First-principles data

formula, symmetry, case, method, computed band gap [eV]
Ga2AlIn3P4As2, Cm, -, PBE0@PBE, 2.12
RbSO2F, P21/m, "(001) surface, 6.8 Å film", GGA-PBEsol, 4.41